Compound  Symmetry  Method  Remark  Result
LaCuF6  R-3  SevenNet-l3i5 (machine-learned potential)  doubtful: it relaxed to a cell whose proportions differ from the given one's by over 8%  elastic constant C44 27.23 GPa; Poisson's ratio (Hill average) -0.027; longitudinal speed of sound in a polycrystal 2.981 km/s; transverse speed of sound in a polycrystal 2.135 km/s; elastic Debye temperature 263.5 K
Fe3Zn  R-3m, rhombohedral  PET-OMat-S (machine-learned potential)  -  elastic constant C44 72.79 GPa; Poisson's ratio (Hill average) 0.263; longitudinal speed of sound in a polycrystal 5.349 km/s; transverse speed of sound in a polycrystal 3.032 km/s; elastic Debye temperature 448.8 K
ordered Hg0.375Zn0.625S0.75Se0.25  P3m1, trigonal  Stillinger-Weber (force field)  -  elastic constant C44 24.14 GPa; Poisson's ratio (Hill average) 0.346; longitudinal speed of sound in a polycrystal 4.426 km/s; transverse speed of sound in a polycrystal 2.145 km/s; elastic Debye temperature 254.6 K
Ag2ReF6  P-3m1, trigonal  SevenNet-0+D3(BJ) (machine-learned potential)  doubtful: it relaxed to a cell whose proportions differ from the given one's by over 8%  elastic constant C44 4.76 GPa; Poisson's ratio (Hill average) 0.430; longitudinal speed of sound in a polycrystal 3.050 km/s; transverse speed of sound in a polycrystal 1.067 km/s; elastic Debye temperature 151.3 K
ordered AlP0.75As0.25  R3m, rhombohedral  GFN1-xTB (tight binding)  -  elastic constant C44 30.89 GPa; Poisson's ratio (Hill average) 0.280; Vickers hardness (empirical estimate) 5.364 GPa; longitudinal speed of sound in a polycrystal 6.606 km/s; transverse speed of sound in a polycrystal 3.650 km/s; elastic Debye temperature 435.7 K
BaNiO2  P3121  SevenNet-0 (machine-learned potential)  -  elastic constant C44 35.86 GPa; Poisson's ratio (Hill average) 0.346; longitudinal speed of sound in a polycrystal 4.612 km/s; transverse speed of sound in a polycrystal 2.235 km/s; elastic Debye temperature 289.4 K
MoCo  Pm-3m, cubic  DFT-r2SCAN  not the ground state  elastic constant C44 140.1 GPa; largest spin moment on one atom 1.795 μB; Poisson's ratio (Hill average) 0.405
Hf2Ir2Co2GaAl  P-4m2  PET-OMat-S (machine-learned potential)  -  elastic constant C44 88.54 GPa; Poisson's ratio (Hill average) 0.356; longitudinal speed of sound in a polycrystal 4.499 km/s; transverse speed of sound in a polycrystal 2.126 km/s; elastic Debye temperature 288.7 K
ordered Ba0.5Sr0.5Cl2  P4/mmm, tetragonal  PET-MAD-S 1.6 (machine-learned potential)  -  elastic constant C44 9.41 GPa; Poisson's ratio (Hill average) 0.331; longitudinal speed of sound in a polycrystal 4.018 km/s; transverse speed of sound in a polycrystal 2.021 km/s; elastic Debye temperature 215.6 K
U2PdC2  I4/mmm, tetragonal  MACE-MPA-0 (machine-learned potential)  -  elastic constant C44 56.90 GPa; Poisson's ratio (Hill average) 0.322; longitudinal speed of sound in a polycrystal 4.245 km/s; transverse speed of sound in a polycrystal 2.176 km/s; elastic Debye temperature 292.1 K
MnCrP2  P63/mmc  DFT-HSE06  doubtful  elastic constant C44 39.39 GPa; Poisson's ratio (Hill average) 0.323; longitudinal speed of sound in a polycrystal 5.531 km/s; transverse speed of sound in a polycrystal 2.831 km/s; elastic Debye temperature 375.1 K
LiZrPtIn  P4/nmm, tetragonal  MACE-MPA-0 (machine-learned potential)  -  elastic constant C44 31.72 GPa; Poisson's ratio (Hill average) 0.333; longitudinal speed of sound in a polycrystal 3.858 km/s; transverse speed of sound in a polycrystal 1.929 km/s; elastic Debye temperature 243.6 K
SrNi2SiGe  I4mm, tetragonal  MACE-MPA-0 (machine-learned potential)  -  elastic constant C44 45.93 GPa; Poisson's ratio (Hill average) 0.232; longitudinal speed of sound in a polycrystal 4.470 km/s; transverse speed of sound in a polycrystal 2.640 km/s; elastic Debye temperature 335.5 K
Ti2MnPt2CuMg2  P-4m2  MACE-MPA-0 (machine-learned potential)  -  elastic constant C44 77.30 GPa; Poisson's ratio (Hill average) 0.348; longitudinal speed of sound in a polycrystal 4.476 km/s; transverse speed of sound in a polycrystal 2.163 km/s; elastic Debye temperature 291.7 K
ordered Cs2RbSb0.5P0.5  P-6m2, hexagonal  DFT-PBEsol  -  elastic constant C44 3.98 GPa; Poisson's ratio (Hill average) 0.323; longitudinal speed of sound in a polycrystal 2.136 km/s; transverse speed of sound in a polycrystal 1.093 km/s; elastic Debye temperature 101.4 K
YbAg2P2  P-3m1, trigonal  MACE-MPA-0 (machine-learned potential)  -  elastic constant C44 26.52 GPa; Poisson's ratio (Hill average) 0.330; longitudinal speed of sound in a polycrystal 3.776 km/s; transverse speed of sound in a polycrystal 1.901 km/s; elastic Debye temperature 233.2 K
Ta2Pt9Ni  P4/mmm, tetragonal  DFT-r2SCAN  doubtful  elastic constant C44 128.5 GPa; Poisson's ratio (Hill average) 0.321; longitudinal speed of sound in a polycrystal 4.468 km/s; transverse speed of sound in a polycrystal 2.295 km/s; elastic Debye temperature 308.6 K
SrLaRu2Ge2  P4mm, tetragonal  MACE-MPA-0 (machine-learned potential)  -  elastic constant C44 26.54 GPa; Poisson's ratio (Hill average) 0.223; longitudinal speed of sound in a polycrystal 3.823 km/s; transverse speed of sound in a polycrystal 2.282 km/s; elastic Debye temperature 264.6 K
Hg6S5Se  P31m, trigonal  PET-OMat-S (machine-learned potential)  -  elastic constant C44 13.82 GPa; Poisson's ratio (Hill average) 0.350; longitudinal speed of sound in a polycrystal 3.072 km/s; transverse speed of sound in a polycrystal 1.475 km/s; elastic Debye temperature 163.3 K
Pt4Ag3  R3  PET-OMAD-S (machine-learned potential)  -  elastic constant C44 46.92 GPa; Poisson's ratio (Hill average) 0.378; longitudinal speed of sound in a polycrystal 3.934 km/s; transverse speed of sound in a polycrystal 1.743 km/s; elastic Debye temperature 234.3 K
MgZr4Co5  P4/mmm  SevenNet-0 (machine-learned potential)  -  elastic constant C44 26.45 GPa; Poisson's ratio (Hill average) 0.416; longitudinal speed of sound in a polycrystal 4.858 km/s; transverse speed of sound in a polycrystal 1.845 km/s; elastic Debye temperature 245.8 K
PbHg2SeTe2  I4/mmm, tetragonal  MACE-MPA-0 (machine-learned potential)  -  elastic constant C44 7.24 GPa; Poisson's ratio (Hill average) 0.342; longitudinal speed of sound in a polycrystal 2.292 km/s; transverse speed of sound in a polycrystal 1.122 km/s; elastic Debye temperature 120.6 K
Sn6N6TeS2  P-31m, trigonal  PET-MAD-S 1.6 (machine-learned potential)  -  elastic constant C44 25.94 GPa; Poisson's ratio (Hill average) 0.399; longitudinal speed of sound in a polycrystal 4.855 km/s; transverse speed of sound in a polycrystal 1.991 km/s; elastic Debye temperature 267.3 K
Ag5Cu4  I4/mmm, tetragonal  EAM (force field)  -  elastic constant C44 55.66 GPa; Poisson's ratio (Hill average) 0.383; longitudinal speed of sound in a polycrystal 3.969 km/s; transverse speed of sound in a polycrystal 1.728 km/s; elastic Debye temperature 235.2 K